{"compound": "tetragonal Ta2W2Ru", "space_group": "I4/mmm", "system": "neutral tungsten monovacancy (VW), pure-element reservoirs, 25-atom supercell", "method": "DFT (PBEsol)", "ΔE_f [eV]": 3.27}